Computed values

Task: estimate the HSE06 hybrid DFT result for an added P atom (bonded to 1 O at 1.69 Å and 2 Ge at 2.40 to 2.44 Å; 0.3 Å into the Ge from the interface) at a Ge dangling bond (backed by two Ge and one O) with P in place of the Ge (charge 0; 0.3 Å into the Ge from the interface) in a stack of HfO2 on Ge(001) (remark: one small model of the interface; includes a wider rearrangement of the stack).
Answer: intrinsic-atomic-orbital (IAO) charge of P (ground state) 0.45 e